Computed values

crystal, space group, system, functional, remark, result
4H-SiC substrate with its polar faces covered by nitrided SiO₂, -, Si atom (bonded to 4 O at 1.60 to 1.75 Å; 2.5 Å from the defect's centre; 4.6 Å into the amorphous SiO2 from the interface at the Si face (0001) of 4H-SiC) at an O vacancy (charge +2; 5.4 Å into the amorphous SiO2 from the interface at the C face (000-1) of 4H-SiC) in a stack, r²SCAN ΔSCF on HSE06 geometries, atoms' shifts narrowly missed their lab check; one small model of the interface; not converged with the cell's size; the frozen core made Si's shifts 12% too large in test molecules, Si 2p BE shift vs. the same atom without the defect 1.29 eV
bare (010)-oriented β-Ga₂O₃ surface, -, "O atom (in C4H10AlO; bonded to C and Al, and to Ga of the surface) of reacted AlMe2(OiPr) (split into C4H10AlO (on Ga and O) and CH3 (on Ga)), areal coverage of 0.73 per square nanometer", PBEsol ΔSCF on r²SCAN+rVV10 geometries, "its lab check passed, but had no case like this; the surface is metastable, as it has a lower form; other products may be lower", BE(O 1s) relative to E_vac of the surface prior to adsorption (single-line experimental calibration) 537.46 eV; ΔBE(O 1s) vs. the substrate peak 1.04 eV
Cu, Fm-3m, "random substitution of copper by bromine, 2.9 defects per 100 lattice sites", GGA-PBEsol, -, typical Br–Br nearest-neighbor distance 3.76 Å; typical separation of Br from its nearest Cu neighbour 2.52 Å; typical Cu–Cu nearest-neighbor distance 2.48 Å
non-crystalline Ga-Zn oxide of metal composition Ga:Zn = 5:1, -, "O atom (bonded to 2 Ga and 1 Zn; 3.83 Å from the defect) at an O vacancy (charge 0; the missing O was bonded to 3 Ga; nearest metals Ga at 1.5 Å, Ga at 1.5 Å, Ga at 2.0 Å, Ga at 3.2 Å and Zn at 3.3 Å)", LAK on r²SCAN geometries, "such values missed their lab check; a learned potential made the glass; the sign means little, as η is near 1", nuclear quadrupole coupling constant C_Q of ¹⁷O -5.27 MHz
non-crystalline In-Ga oxide of metal composition In:Ga = 3:1, -, "In atom (with a share of the trapped electrons; neighbours O at 2.10, 2.15 and 2.24 Å; nearest metal In at 2.95 Å; 3.26 Å from the defect) at interstitial H (charge -1; as a hydroxyl; nearest metals Ga at 2.3 Å, In at 2.7 Å, In at 2.8 Å, In at 2.9 Å and In at 3.1 Å)", r²SCAN, "a learned potential made the glass; metals trap two of the electrons, and in HSE06 such forms are almost never as stable as charge +1; includes a lasting rearrangement of the glass", number of s electrons gained within the atom's sphere on introducing the defect 0.14
otherwise H-covered Ge(001)-2×1, -, "those unreacted Ge-H bonds that were held in place (15 per cell) around the step GeH3* → GeH* + H2(g) (at the two atoms of one dimer (Ge-GeH3 and Ge-H)), 2.6 nm² cell", finite-field PBEsol, not checked against measurements; each bond is taken as a local mode, "combined infrared band strength of their stretches prior to the step, for polarisation normal to the surface 327 km/mol"
MgO, Fm-3m, "Zr on Mg's site, net spin 1 μB at charge +1 and 2 μB at charge 0", HISS, -, mass-weighted atomic displacement between the relaxed +1 and 0 charge states 1.11 amu^½ Å; maximum displacement of any atom between the q = +1 and q = 0 geometries 0.11 Å
a-InGaZnO (In:Ga:Zn = 2:1:2), -, "O atom (bonded to 3 In and 1 Zn; 3.55 Å from the defect) at an O vacancy (charge 0; the missing O was bonded to 3 In and 1 Zn; nearest metals In at 1.7 Å, Zn at 1.8 Å, In at 2.1 Å, In at 2.6 Å and Zn at 3.5 Å)", LAK on r²SCAN geometries, such values missed their lab check; a learned potential made the glass, nuclear quadrupole coupling constant C_Q of ¹⁷O -1.75 MHz
bare (0001)-oriented β-Si₃N₄ surface, -, "surface Si atom (bonded to 4 N; 0.6 Å below the adsorbate-free surface's top heavy atom) beside reacted NF3 (split into N (on N) and 3 × F (on Si)), areal coverage of 0.67 per square nanometer", r²SCAN on r²SCAN+rVV10 geometries, "the surface is metastable, as it has a lower form; other products may be lower", "Bader charge on Si in the ground state 2.95 e; Q_Bader of Si (final state, incl. core-hole charge) 2.61 e"
titanium at the coincidence-lattice interface of iridium (111) with the aluminum-terminated (0001) face of α-phase Al₂O₃, -, "1 solute per 0.77 nm², 3:1 surface unit cell match, twist angle 30°, Al₂O₃ strain -1.1% and -1.1%", RPBE, "the same calculation in r2SCAN missed its lab check; an idealized interface, with no sites tried inside the Al2O3; the cell's two interfaces act on each other across the thin layer", "Δ(2γ_int) per solute atom in the Rice-Wang model, solute on the Ir fracture surface (negative = embrittling) 0.08 eV"
a-InGaZnO (In:Ga:Zn = 3:2:1), -, "O atom (bonded to 1 In, 1 Ga and 1 Zn; 2.75 Å from the defect) at an O vacancy holding one H (charge +1; as H on metal; the missing O was bonded to 2 In, 1 Ga and 1 Zn; nearest metals In at 2.0 Å, In at 2.1 Å, Ga at 2.7 Å, Zn at 2.9 Å and Zn at 3.0 Å)", r²SCAN, such values missed their lab check; a learned potential made the glass, nuclear quadrupole coupling constant C_Q of ¹⁷O 4.59 MHz; quadrupolar asymmetry parameter η_Q 0.10
"the aqueous cleavage of the Si-C bond of SiF3-CH2Cl (a cluster model of a low-k film, as made or after a plasma) by OH⁻", -, "3 further explicit waters, etchant at 1 mol/L, associative path", ωB97M-V/SMD//B3LYP-D4, this method missed its lab check, "electronic energy of the reactant complex relative to the isolated reactants -22.2 kJ mol⁻¹; ΔE_elec of the first intermediate (adduct) vs. separated reactants -147.4 kJ mol⁻¹; ΔE_el(TS2, Si–O formation) vs. separated reactants -119.5 kJ mol⁻¹; E_elec rel. to isolated reactants (2nd intermediate, adduct) -124.0 kJ mol⁻¹; ΔE‡_elec (separated reactants → TS3, Si–C bond rupture with H transfer) -16.6 kJ mol⁻¹; electronic energy of the post-reactive complex measured from the reactants at infinite separation -245.9 kJ mol⁻¹"
the reaction CO2* → CO* + O* on Ir(211) precovered with 7.3 CO per nm², -, 1.09 nm² cell, harmonic transition-state theory on rev-vdW-DF2, "this method missed its lab check on clean surfaces' barriers; the layer has a lower arrangement that the search missed; the barrier may be too high, as the path starts above the reactants' lowest state; counts from the reactant's rearranged layer", "log10(reaction probability per collision from the gas) at 300 °C, site blocking by the layer ignored -7.9"
SiClI₃* → SiClI₂* + I* on Si-terminated HfSi(210) (b < c < a), -, -, harmonic transition-state theory on r²SCAN+rVV10//rev-vdW-DF2, the same calculation in rev-vdW-DF2 missed its lab check on barriers; it probably has a faster way to split, "log10 of the site-normalized backward rate constant in s⁻¹ at unit coverages, 300 °C 5.3; common logarithm of the reaction probability per molecule striking the surface from the gas at 300 °C 0.0"
zincblende Si₀.₅Ge₀.₅, -, "Pd replacing Si, an ordered alloy, charge +1, spin 1/2, about C3v symmetry, nucleus: Ge with 3 Si at 2.39 to 2.42 Å and 1 Pd at 2.45 Å, 4.06 Å from the atom with the most spin, mean of 3 alike", HSE, sensitive to the k-mesh, local spin population from Voronoi analysis 0.036 electrons; spin-up minus spin-down s occupation in the atom's PAW sphere 0.001 electrons; l = 1 component of the spin population in the atom's PAW sphere 0.013 electrons; d-orbital spin population in the atom's PAW sphere 0.003 electrons
1T-HfS₂, -, vanadium replacing Hf, HSE, less sure for a partly filled d or f shell; this method missed its lab check, transition level ε(0/1-) measured from the VBM 0.39 eV; transition level ε(0/1-) measured down from the CBM 1.47 eV
Si₂N₂O, Cmc2₁, "C replacing N complexed with an O antisite on the N site, charge +1, spin 1/2, about C1 symmetry, nucleus: O with 2 Si at 1.62 Å, 2.82 Å from the atom with the most spin", DD-PBE0 on HSE06 geometries, -, isotropic ¹⁷O HFCC -5.57 MHz; anisotropic part b of the ¹⁷O hyperfine interaction (A∥ = a_iso + 2b) -3.37 MHz; oxygen-17 quadrupole coupling constant (QCC) -5.23 MHz; local spin population from Voronoi analysis 0.019 electrons
clean α-Al₂O₃(1-102) surface, -, "C atom (bonded to 2 C and N) of intact adsorbed aniline, areal coverage of 0.82 per square nanometer", PBEsol ΔSCF on r²SCAN+rVV10 geometries, -, BE(C 1s) relative to E_vac of the surface prior to adsorption (single-line experimental calibration) 291.55 eV
"unsaturated bond on a Si atom bonded to three O atoms, close to the interface of SiO₂ on Si(110)", -, "4.3 Å into the amorphous SiO2 from interface 2, total charge 0, reaction: Si• + NH3 → Si-NH2 + H", r²SCAN, one path at one site in one model; the bonds that change differ from those named; not checked against measurements, "back-reaction barrier, E_b,rev 0.25 eV"
bare hexagonal La2O3(0001), -, "etch step *OH + *OH → *O + H2O(g) (H2O forming from OH and a neighbouring OH; once the site has reacted with 2 HCl), 1.20 nm² cell", r²SCAN+rVV10, not checked against measurements; other bonds change too; the initial surface may have a lower form, "ΔE_rxn (to separated products) 1.43 eV; reaction energy to the adsorbed products, before desorption 0.69 eV"
the gas-phase ion-pair formation e⁻ + Zr(vinyl)4 → Zr(vinyl)3⁺ (rearranged) + C2H3⁻ + e⁻, -, -, CCSD(T)//ωB97X-D3(BJ), not checked against measurements, 0 K thermochemical limit for the reaction 8.47 eV
a-InGaZnO (In:Ga:Zn = 1:1:4), -, "O atom (bonded to 2 Ga and 1 Zn; 3.13 Å from the defect) at interstitial H (charge -1; as a hydroxyl; nearest metals Zn at 2.4 Å, Ga at 2.6 Å, Zn at 2.6 Å, Ga at 2.7 Å and Zn at 2.8 Å)", HSE06 on r²SCAN geometries, "such values missed their lab check; a learned potential made the glass; the structure isn't a minimum in HSE06; it may ionize in a larger cell; metals trap two of the electrons, and in HSE06 such forms are almost never as stable as charge +1; includes a lasting rearrangement of the glass", nuclear quadrupole coupling constant C_Q of ¹⁷O 6.20 MHz
pristine Ni(111), -, "ordered monolayer of the phosphonic acid C7H9O3P (R-PO(OH)2 → RPO3H* + ½ H2, R = benzyl), 3.21 × 10¹⁴ molecules/cm², 1 per cell", rev-vdW-DF2, not checked against measurements; uncertain by about 0.2 μB, change in the ferromagnetic slab's spin magnetic moment on monolayer formation 0.2 μB per molecule
TaN, P-62m, "Ni diffusion by exchange with a vacancy, replacing tantalum, with a tantalum-site vacancy as its partner", RPBE on r²SCAN geometries, the same calculation in r2SCAN missed its lab check; may not be converged with the cell's size, activation energy of diffusion at a fixed vacancy concentration 3.17 eV
an extra Ag atom in amorphous Ni55W45, -, "relaxed from the largest voids, mean over sites", PBEsol on r²SCAN geometries, not checked against measurements; a learned potential made the glass; other atoms move most in some hops, saddle-point energy of the lowest-barrier hop relative to bulk Ag 3.18 eV
wurtzite GaN, P6₃mc, "Al replacing Ga complexed with Si replacing Ga, charge +1, atom: Al with 4 N at 1.88 to 1.95 Å, part of the defect", r²SCAN ΔSCF, "such values missed their lab check, which had only other elements", "Al 2p XPS chemical shift vs. Al on the Ga site (q = 0) 0.57 eV; initial-state term of ΔE_B(Al 2p) (reference: Al on the Ga site, defect charge 0) 0.56 eV; final-state contribution to the Al 2p core-level shift relative to Al on the Ga site in charge state 0 0.01 eV"
WSi2, I4/mmm, "free-standing 1.14 nm thick (110) film, 5 atomic layers, with 5.6 N atoms/nm² adsorbed in an ordered layer on the top face", PBEsol + non-self-consistent spin-orbit coupling on rescaled r²SCAN geometries, -, electronic density of states D(E_F) per atom of the conducting material 0.492 states/(eV atom)
RuAl(110) (clean surface), -, "C atom (bonded to H, 2 C and Ru; C-C 1.42 to 1.43 Å, C-Ru 2.30 Å; one of 5 alike) of intact adsorbed RuCp2, areal coverage of 1.00 per square nanometer", PBEsol ΔSCF on r²SCAN+rVV10 geometries, "its lab check passed, but had no case like this; partly dissociated, with a bond stretched by over 18%; at best metastable, as a reacted form is lower", "C 1s binding energy (referenced to the Fermi level, calibrated to one measured line) 284.69 eV"
Ta₂AlC, P6₃/mmc, Na interstitial, PBEsol on r²SCAN geometries, not checked against measurements; it pushes an atom of Al off its site, Na defect formation energy (reference: elemental bulk Na) 4.73 eV
α-cristobalite SiO₂(101) with 4.9 Q3 silanols (single Si-OH) per nm², -, "reaction O-Mn(iPr-amd)* + NH3 → O-Mn(NH2)* + HiPr-amd (co-reactant's ligand exchange; following O-H* + Mn(iPr-amd)2 → O-Mn(iPr-amd)* + HiPr-amd; the grafted Mn is bonded to one O and one OH of the surface; iPr-amd = N,N'-diisopropylacetamidinato), A = 1.63 nm² per surface cell", r²SCAN+rVV10, -, "ΔE_ZPE of the intrinsic activation barrier (adsorbed state → TS) -0.13 eV; ZPE correction to the transition state energy, referenced to the separated reactants -0.02 eV; change in the pre-reaction adsorption energy on including ZPE 0.11 eV"
cation-codoped polar orthorhombic Hf₀.₅Zr₀.₅O₂ containing Y (6.25% of cation sites) and P (6.25% of cation sites), -, "no applied stress, one quasirandom Hf₁₄Zr₁₄Y₂P₂O₆₄ supercell, lowest-energy route found for polarity inversion of 32 f.u., path unconstrained", HSE06 on r²SCAN+rVV10 geometries, not checked against measurements; may be too low, ferroelectric switching energy barrier 110.9 meV per formula unit
a shorted capacitor of polar (Pca21) Hf0.5Zr0.5O2 (001) between Si-ended MoSi2(001) electrodes, -, "8 cation planes thick, ordered alloy, tetragonal MoSi2 strained to fit the film, abrupt single-domain model, polarization counted from cubic fluorite", TASK on r²SCAN+rVV10 geometries, the same calculation in r2SCAN+rVV10 missed its lab check; includes any change in the interface's bonding, Δφ_Bn on switching P from pointing toward the electrode to pointing away from it -1.07 eV